DFT results

According to GGA-PBEsol, TiSiO$_{4}$ (F-43m) has a lowest optical phonon at the zone centre (negative if imaginary) of 28.46 cm⁻¹, a mean electronic relative permittivity of 2.598, a long-wavelength refractive index (mean over directions) of 1.612 and a birefringence (extraordinary less ordinary index) of 0.000.
At the vdW-DF2 level, PdNiSi (P4/nmm) shows a lowest optical phonon at the zone centre (negative if imaginary) of 87.17 cm⁻¹.
At the PET-OMat-S (machine-learned potential) level, Co$_{4}$RhNi (P-6m2) shows a lowest optical phonon at the zone centre (negative if imaginary) of 79.59 cm⁻¹.
According to GGA-PBEsol, La4AlSbSe2 (P2/m) has a lowest optical phonon at the zone centre (negative if imaginary) of 64.82 cm⁻¹.
At the r²SCAN level, KScBi$_{2}$O$_{6}$ (R3) shows a lowest optical phonon at the zone centre (negative if imaginary) of 110.0 cm⁻¹.
According to MACE-MPA-0 (machine-learned potential), Sr3Sb2O8 (R-3m) has a lowest optical phonon at the zone centre (negative if imaginary) of -109.4 cm⁻¹.
At the SevenNet-0 (machine-learned potential) level, NiAlSn (I4mm) shows a lowest optical phonon at the zone centre (negative if imaginary) of 36.41 cm⁻¹.
According to rev-vdW-DF2, B$_{4}$N$_{2}$PAs (Pmm2) has a lowest optical phonon at the zone centre (negative if imaginary) of -83.75 cm⁻¹, a reflectance at 589 nm of 31.97 %, a refractive index at 589 nm of 3.161, an extinction coefficient at 589 nm of 1.128, a refractive index at 193 nm of 2.287 and an extinction coefficient at 193 nm of 0.778.
At the EAM (force field) level, Co4Ag3 (R-3m) shows a lowest optical phonon at the zone centre (negative if imaginary) of 44.44 cm⁻¹.
According to r²SCAN, Al$_{8}$Te$_{3}$Se (Amm2) (remark: doubtful: it relaxed to a cell whose proportions differ from the given one's by over 8%) has a lowest optical phonon at the zone centre (negative if imaginary) of -156.1 cm⁻¹.
At the GGA-PBEsol level, Cu2HgSiSeS2Te (Cm) shows a lowest optical phonon at the zone centre (negative if imaginary) of 26.02 cm⁻¹.
According to PET-MAD-S 1.6 (machine-learned potential), Li2TlGaSe4 (I-42m) has a lowest optical phonon at the zone centre (negative if imaginary) of 56.60 cm⁻¹.